When a C(0001) [P6_3/mmc] contact on Y2SiO5(20-1) [C2/c] is calculated with r2SCAN+rVV10 with HSE06 band edges (remark: this method failed a lab check: a barrier's change between two metals on one substrate), the barrier height ΦBn is 3.72 eV and the barrier height ΦBp is 2.84 eV.
When Li on ZnTe(001) is calculated with r2SCAN with HSE06 band edges (remark: this method failed a lab check: a barrier's change between two contacts on one III–V crystal; this method failed a lab check: a barrier's change between two nitrides or other such compounds on Si or Ge), the barrier height ΦBn is -0.0482 eV and the barrier height ΦBp is 2.01 eV.
We ran r2SCAN+rVV10 with HSE06 band edges on a CuS2(110) [Pa-3] contact on YScO3(001) [Pnma] (remark: this method failed a lab check: a barrier's change between two metals on one substrate) and found that its barrier height ΦBn is 4.43 eV and its barrier height ΦBp is 1.87 eV.
When I4/mmm WSi2(110) on Cmc21 SrBi2Ta2O9(100) is calculated with r2SCAN+rVV10 with HSE06 band edges (remark: this method failed a lab check: a barrier's change between two metals on one substrate), the barrier height ΦBn is 0.323 eV and the barrier height ΦBp is 3.41 eV.
We ran r2SCAN+rVV10 with HSE06 band edges on P63/mmc Nb2GaC(0001) on F-43m InSb(111)A (remark: this method failed a lab check: a barrier's change between two metals on one substrate) and found that its barrier height ΦBn is 0.0264 eV and its barrier height ΦBp is 0.0623 eV.
We ran r2SCAN+rVV10 with HSE06 band edges on Pm-3m LaZn(110) on Pca21 CoAsS(010) (remark: this method failed a lab check: a barrier's change between two metals on one substrate) and found that its barrier height ΦBn is 0.812 eV and its barrier height ΦBp is 0.973 eV.
When a NbC(100) contact to PdSe2 monolayer is calculated with r2SCAN+rVV10 with HSE06 band edges (remark: the sheet didn't stay whole; this method failed a lab check: a barrier's change between two contacts, against spectra), the barrier height ΦBn is 0.759 eV and the barrier height ΦBp is 1.49 eV.
When a Hf(10-10) [P6_3/mmc] contact on GeF2(101) [P2_12_12_1] is calculated with r2SCAN+rVV10 with HSE06 band edges (remark: this method failed a lab check: a barrier's change between two metals on one substrate), the barrier height ΦBn is 1.87 eV and the barrier height ΦBp is 3.27 eV.
We ran r2SCAN+rVV10 with HSE06 band edges on a La(0001) [P6_3/mmc] contact on CuScO2(10-10) [P6_3/mmc] (remark: this method failed a lab check: a barrier's change between two metals on one substrate) and found that its barrier height ΦBn is 1.31 eV and its barrier height ΦBp is 2.34 eV.
We ran r2SCAN+rVV10 with HSE06 band edges on a SrRuO3(010) [Pnma] contact on TiO2(112) [I4_1/amd] (remark: this method failed a lab check: a barrier's change between two metals on one substrate) and found that its barrier height ΦBn is 0.290 eV and its barrier height ΦBp is 3.30 eV.
When MnSi on GaSb(110) is calculated with r2SCAN with HSE06 band edges (remark: this method failed a lab check: a barrier's change between two contacts on one III–V crystal; this method failed a lab check: a barrier's change between two nitrides or other such compounds on Si or Ge), the barrier height ΦBn is 0.125 eV and the barrier height ΦBp is 0.412 eV.
When an YCo5(0001) [P6/mmm] contact on BaMg2Bi2(0001) [P-3m1] is calculated with r2SCAN+rVV10 with HSE06 band edges (remark: this method failed a lab check: a barrier's change between two metals on one substrate), the barrier height ΦBn is 0.427 eV.
When Pd(001) in contact with X1 oxyorthosilicate-type La2SiO5(−101) is calculated with r2SCAN+rVV10 with HSE06 band edges, the barrier height ΦBn is 3.33 eV.
We ran r2SCAN+rVV10 with HSE06 band edges on a RhSi(100) [P2_13] contact on AlSb(110) [F-43m] (remark: this method failed a lab check: a barrier's change between two metals on one substrate) and found that its barrier height ΦBn is 1.07 eV and its barrier height ΦBp is 0.484 eV.
When a CoSi2(111) [Fm-3m] contact on BiVO4(110) [C2/c] is calculated with r2SCAN+rVV10 with HSE06 band edges (remark: this method failed a lab check: a barrier's change between two metals on one substrate), the barrier height ΦBn is 0.789 eV and the barrier height ΦBp is 2.35 eV.
When a Ti2AlN(0001) [P6_3/mmc] contact on Ag2SiO3(010) [P2_12_12_1] is calculated with r2SCAN+rVV10 with HSE06 band edges (remark: this method failed a lab check: a barrier's change between two metals on one substrate), the barrier height ΦBn is 0.373 eV and the barrier height ΦBp is 1.65 eV.
When an Au(100) [Fm-3m] contact on CuScO2(10-10) [P6_3/mmc] is calculated with r2SCAN+rVV10 with HSE06 band edges (remark: this method failed a lab check: a barrier's change between two metals on one substrate), the barrier height ΦBn is 2.35 eV and the barrier height ΦBp is 1.31 eV.
When a Ta(110) [Im-3m] contact on MgCl2(0001) [P-3m1] is calculated with r2SCAN+rVV10 with HSE06 band edges (remark: this method failed a lab check: a barrier's change between two metals on one substrate), the barrier height ΦBn is 2.45 eV and the barrier height ΦBp is 4.55 eV.
When an Al(110) [Fm-3m] contact on InPO4(112) [Cmcm] is calculated with r2SCAN+rVV10 with HSE06 band edges (remark: this method failed a lab check: a barrier's change between two metals on one substrate), the barrier height ΦBn is 0.394 eV and the barrier height ΦBp is 4.13 eV.
When CaGe2 on InP(110) is calculated with r2SCAN with HSE06 band edges (remark: this method failed a lab check: a barrier's change between two contacts on one III–V crystal; this method failed a lab check: a barrier's change between two nitrides or other such compounds on Si or Ge), the barrier height ΦBn is 0.0259 eV and the barrier height ΦBp is 1.31 eV.
When a Nb2CS2 contact to PtSe2 monolayer is calculated with r2SCAN+rVV10 with HSE06 band edges (remark: this method failed a lab check: a barrier's change between two contacts, against spectra), the barrier height ΦBn is 1.34 eV and the barrier height ΦBp is 0.406 eV.
We ran r2SCAN+rVV10 with HSE06 band edges on a TiC(100) [Fm-3m] contact on InGaSb2(112) [P-4m2] [zincblende (110)] (remark: this method failed a lab check: a barrier's change between two metals on one substrate) and found that its barrier height ΦBn is -0.212 eV and its barrier height ΦBp is 0.325 eV.
We ran r2SCAN with HSE06 band edges on Sr on AlSb(110) (remark: this method failed a lab check: a barrier's change between two contacts on one III–V crystal; this method failed a lab check: a barrier's change between two nitrides or other such compounds on Si or Ge) and found that its barrier height ΦBn is 0.667 eV and its barrier height ΦBp is 0.904 eV.
We ran r2SCAN with HSE06 band edges on IrO2 on ZnTe(110) (remark: this method failed a lab check: a barrier's change between two contacts on one III–V crystal; this method failed a lab check: a barrier's change between two nitrides or other such compounds on Si or Ge) and found that its barrier height ΦBn is 1.72 eV and its barrier height ΦBp is 0.242 eV.
We ran r2SCAN+rVV10 with HSE06 band edges on Mo(110) in contact with Al2O3(0001) (corundum type) and found that its barrier height ΦBn is 4.59 eV.
When a Na(110) [Im-3m] contact on Ag3AsSe3(11-20) [R3c] is calculated with r2SCAN+rVV10 with HSE06 band edges (remark: this method failed a lab check: a barrier's change between two metals on one substrate), the barrier height ΦBn is 0.199 eV and the barrier height ΦBp is 1.15 eV.
We ran r2SCAN+rVV10 with HSE06 band edges on a NbGe2(0001) [P6_222] contact on WSe2(0001) [P6_3/mmc] (remark: this method failed a lab check: a barrier's change between two metals on one substrate) and found that its barrier height ΦBn is 0.481 eV and its barrier height ΦBp is 0.934 eV.
We ran r2SCAN+rVV10 with HSE06 band edges on a ScSi(111) [Cmcm] contact on CdCN2(01-12) [R-3m] (remark: this method failed a lab check: a barrier's change between two metals on one substrate) and found that its barrier height ΦBn is 1.73 eV and its barrier height ΦBp is 1.87 eV.
When a Tb(10-11) [P6_3/mmc] contact on GeS(100) [Pnma] is calculated with r2SCAN+rVV10 with HSE06 band edges (remark: this method failed a lab check: a barrier's change between two metals on one substrate; 4f levels left out), the barrier height ΦBn is 0.567 eV and the barrier height ΦBp is 1.12 eV.
We ran r2SCAN+rVV10 with HSE06 band edges on a Cu(110) [Fm-3m] contact on HfO2(100) [P4_2/nmc], fit 2 (remark: this method failed a lab check: a barrier's change between two metals on one substrate) and found that its barrier height ΦBn is 2.08 eV and its barrier height ΦBp is 4.22 eV.
We ran r2SCAN+rVV10 with HSE06 band edges on an Ag(110) [Fm-3m] contact on ScAlO3(100) [Pnma] (remark: this method failed a lab check: a barrier's change between two metals on one substrate) and found that its barrier height ΦBn is 2.67 eV and its barrier height ΦBp is 3.87 eV.
When Fd-3m YPt2(100) on P-42m AgIn5Se8(001) is calculated with r2SCAN+rVV10 with HSE06 band edges (remark: this method failed a lab check: a barrier's change between two metals on one substrate), the barrier height ΦBn is -0.0726 eV and the barrier height ΦBp is 1.25 eV.